First-principles data

Formula, System, Functional, Remark, Height relative to the topmost heavy atom of the surface before adsorption [Å]
clean m-HfO₂(001), "Hf atom (bonded to 3 N and 5 C, and to 2 O of the surface) of intact adsorbed HfCp(NMe2)3, coverage = 0.95/nm2", r²SCAN+rVV10, "the surface is metastable, as it has a lower form; partly dissociated, with a bond stretched by over 18%; a bond of the surface opens", 1.8